Calculated properties

Compound	Symmetry	System	Theory	Result
Ru2Cu3LiO6	C2/m, monoclinic	-	r2SCAN meta-GGA	energy above hull 15 meV/atom; cohesive energy 4.63 eV/atom; density 6.20 g/cm³
IrMnGe2	P2_1, monoclinic	-	r2SCAN meta-GGA	volume 15 Å³/atom
C11H12O3	P2_1, monoclinic	-	HSE06 hybrid DFT	calculated least direct gap 5.24 eV; calculated band gap with spin-orbit coupling 5.24 eV
Ga4Mg4Sr	P4_2/nmc, tetragonal	-	r2SCAN meta-GGA	field gradient Vzz (Sr) -1.44 ×10²¹ V/m²; field gradient's asymmetry (Sr) 0.00; quadrupole coupling size (Sr) 10.6 MHz; highest NQR line (Sr) 1.77 MHz; field gradient Vzz (Mg) 0.66 ×10²¹ V/m²; field gradient's asymmetry (Mg) 0.28
Rh3GeBi2	Cmc21	-	r2SCAN meta-GGA	plasma frequency 2.72 eV; rms Fermi velocity 3.27 ×10⁵ m/s; resistivity times mean free path 23.6 ×10⁻¹⁶ Ω m²; lowest plasma frequency 2.44 eV; highest plasma frequency 3.20 eV; resistivity times mean free path along best axis 18.4 ×10⁻¹⁶ Ω m²
Ca2Pd3PtSi4	P-4m2	-	r2SCAN meta-GGA	formation energy -0.8 eV/atom
MnBr2·4H2O	P2_1/c, monoclinic	-	r2SCAN+U+rVV10 shifted to the HSE06 gap	refractive index at 589 nm (at 17° from a) 1.67; refractive index at 589 nm (along b) 1.69; refractive index at 589 nm (at 37° from c) 1.74
NiSc6Si2	P-62m, hexagonal	-	r2SCAN meta-GGA	reflectance (450 nm) 46 %; reflectance (550 nm) 45 %; reflectance (633 nm) 39 %; reflectance (650 nm) 41 %
ZnNi6Mn	P-6m2, hexagonal	-	r2SCAN meta-GGA	site moments (Mn) 3.56 μB; site moments (Zn) -0.04 μB
RbSb2C2O4F5	P2_12_12_1, orthorhombic	121Sb Mössbauer resonance	r2SCAN meta-GGA	mean isomer shift against InSb -6.65 mm/s
ZrLa2CaAs4	P2/m, monoclinic	-	HSE06 hybrid DFT	calculated band gap 0.0 eV
Ga3Au2PdMg3	P-62m, hexagonal	-	r2SCAN meta-GGA	states at Fermi level with spin-orbit coupling 0.32 per eV per atom
AlPd8	I4/mmm, tetragonal	-	r2SCAN meta-GGA	plasma frequency 5.67 eV; rms Fermi velocity 3.85 ×10⁵ m/s; resistivity times mean free path 7.52 ×10⁻¹⁶ Ω m²; lowest plasma frequency 5.45 eV; highest plasma frequency 6.09 eV; resistivity times mean free path along best axis 6.79 ×10⁻¹⁶ Ω m²
SnIn3Se6	P2_1/m, monoclinic	-	r2SCAN+rVV10	states at Fermi level with spin-orbit coupling 0.12 per eV per atom
BiGaPt2Ti2	I-42d, tetragonal	-	r2SCAN meta-GGA	distance to the next valence band 0.00 eV
MnFe2Ir	P4/mmm	-	r2SCAN meta-GGA	interband ε2 (3 eV) 20; interband ε2 (5 eV) 7.8
NiFeTi4	F-43m, cubic	-	r2SCAN meta-GGA	mean Bader charge (Ti) 0.95 e; mean Bader charge (Fe) -1.73 e; mean Bader charge (Ni) -2.08 e
ScAgI4	P2/m, monoclinic	-	r2SCAN+rVV10 shifted to the HSE06 gap	refractive index at 589 nm (at 14° from a) 2.40; refractive index at 589 nm (along b) 2.49; refractive index at 589 nm (at 13° from c) 2.61
Sn3Pd12Mn	P4/mmm, tetragonal	-	r2SCAN meta-GGA	electrons per atom (filled shells, Mn 3d) 5.4; band centre from the Fermi level (filled shells, Mn 3d) -2.88 eV; electrons per atom (filled shells, Pd 4d) 9.4; band centre from the Fermi level (filled shells, Pd 4d) -2.69 eV; electrons per atom (filled shells, Sn 5s) 1.4; band centre from the Fermi level (filled shells, Sn 5s) -7.58 eV
Y8SiSe4S3	R-3m, rhombohedral	-	r2SCAN meta-GGA	reflectance (450 nm) 21 %; reflectance (550 nm) 25 %; reflectance (633 nm) 41 %; reflectance (650 nm) 48 %
SrCoTaO5	C2/c	-	r2SCAN+U	nearest neighbours (Co–O) 1.85 Å; nearest neighbours (Ta–O) 1.96 Å; nearest neighbours (Sr–O) 2.49 Å
GeSb2Te4	Pbam	-	r2SCAN+rVV10	bulk modulus 20 GPa
LaScNpO6	P-31c	-	r2SCAN+U	site moments (Np) 1.05 μB; site moments (O) -0.05 μB
CuSrBaTe3	Cmcm, orthorhombic	-	r2SCAN+rVV10	states at the Fermi level 0.52 per eV per atom